First-principles data

| Compound | Space group | System | Method | Remark | γ_surf [J/m^2] |
|---|---|---|---|---|---|
| PdTl2F6 | Fm-3m, no. 225 | (110) slab, film 6.0 angstroms in thickness | r2SCAN | - | 0.1 |
| ZrTa2NbN4 | P-6m2, no. 187 | (11-20) slab, film 7.5 angstroms in thickness | r²SCAN+D3(BJ) | - | 3.1 |
| Pt3Ni5 | P4/mmm, no. 123 | (110) slab, film 9.4 angstroms in thickness | r2SCAN | - | 2.2 |
| CsRu2As2 | I4/mmm, no. 139 | (101) slab, film 15.5 angstroms in thickness | PBEsol | - | 1.2 |
| Hf5In | P-62m, no. 189 | (10-10) slab, film 9.4 angstroms in thickness | PBEsol | - | 2.2 |
| ScRh6Ga5 | Cmmm | (010) surface, 6.4 Å film | PBEsol | - | 1.7 |
| Zr2NiP2 | P63/mmc, no. 194 | (11-20) slab, film 5.6 angstroms in thickness | HSE06 | doubtful: it includes the strain energy of another functional's geometry | 2.1 |
| Y2ScN3 | Immm, no. 71 | (010) slab, film 7.1 angstroms in thickness | HSE06 | - | 1.1 |
| TaNbNi | Fddd, no. 70 | (100) slab, film 6.3 angstroms in thickness | MACE-MPA-0 (machine-learned potential) | - | 2.2 |
| Pt5Pd4 | Immm, no. 71 | (010) slab, film 16.5 angstroms in thickness | PBEsol | - | 2.3 |
| Ba3IrC3N3 | P63/m | (0001) surface, 11.4 Å film | r²SCAN+SOC | - | 0.6 |
| Y2Ir3Ga | P63/mmc, no. 194 | (10-10) slab, film 4.7 angstroms in thickness | PET-MAD-S 1.6 (machine-learned potential) | - | 2.0 |
| VPtGa | I4mm, no. 107 | (100) slab, film 9.7 angstroms in thickness | PET-OMat-S (machine-learned potential) | - | 1.9 |
| Rb2LaOsO6 | Fm-3m | (110) surface, 9.0 Å film | MACE-MPA-0 (machine-learned potential) | - | 0.7 |
| ordered Hf0.5Zr1.5N | Amm2, no. 38 | (010) slab, film 11.4 angstroms in thickness | r2SCAN | - | 2.2 |
| NbTi2C3 | P-3m1, no. 164 | (10-10) slab, film 5.3 angstroms in thickness | HSE06 | doubtful: it includes the strain energy of another functional's geometry | 3.9 |
| KCuTe | P63/mmc, no. 194 | (11-20) slab, film 8.8 angstroms in thickness | HSE12s | doubtful: it includes the strain energy of another functional's geometry | 0.3 |
| GaMoO4F | P4/nmm, no. 129 | (100) slab, film 13.6 angstroms in thickness | SCAN+rVV10 | doubtful: it includes the strain energy of another functional's geometry | 0.6 |
| VB3 | C2/m, no. 12 | (001) slab, film 5.5 angstroms in thickness | PBEsol | - | 3.2 |
| Mg3NiIn3Ge2 | P-62m | (10-10) surface, 18.8 Å film | OFR2 | doubtful: it includes the strain energy of another functional's geometry | 0.6 |
| Pt2Sn | I4/mmm | (100) surface, 3.9 Å film | HSE06 | doubtful: it includes the strain energy of another functional's geometry | 1.4 |
| FeCoSi | Pnma, no. 62 | (010) slab, film 5.6 angstroms in thickness | vdW-DF2 | doubtful: it includes the strain energy of another functional's geometry | 1.4 |
| Rb2CuTaSe4 | Fddd, no. 70 | (010) slab, film 13.8 angstroms in thickness | HSE06 | - | 0.2 |
| IrIn | C2/m | (100) surface, 12.0 Å film | HSE03 | doubtful: it includes the strain energy of another functional's geometry | 1.6 |